Simulation summary

N vacancy with added F near the interface of SiO2 on the polar faces of GaN, 3.9 Å into the GaN from interface 1, the Ga face, (0001), of GaN against SiO2 by DFT (r2SCAN) (remark: one site in one model; shallow levels aren't counted) → charge state with minimum formation energy at the GaN VBM 2 e, q(E_F = E_CBM), GaN 0.00 e
N vacancy with added F near the interface of Si3N4 on the polar faces of GaN, 1.5 Å into the amorphous Si3N4 from interface 1, the Ga face, (0001), of GaN against Si3N4 by hybrid DFT (HSE06) (remark: one site in one model; shallow levels aren't counted; the defect moves or rebonds away from this site) → charge state with minimum formation energy at the GaN VBM 2 e, q(E_F = E_CBM), GaN 0.00 e
Si on Ga's site with added H near the interface of Al2O3 on GaN(0001), 0.9 Å into the GaN from interface 1, the Ga face, (0001), of GaN against Al2O3 by DFT (r2SCAN) (remark: one site in one model; shallow levels aren't counted; the passivant doesn't stay bonded at the defect) → charge state with minimum formation energy at the GaN VBM 2 e, q(E_F = E_CBM), GaN 0.00 e